First-principles data

DFT-LDA run on Cu₂ZnSiS₂Se₂ (space group Fmm2) finished: mean electron mass = 0.15 electron masses
AM05 run on Na₂SiMoN₄ (space group I4̄) finished: mean electron mass = 1.64 electron masses
MVS run on C₁₄H₁₆N₂Se₆ (space group P1̄), at 4 GPa finished: mean electron mass = 1.39 electron masses
DFT (PBEsol) run on Zn₄Sn₂S₃Se₃ (space group Cm) finished: mean electron mass = 1.08 electron masses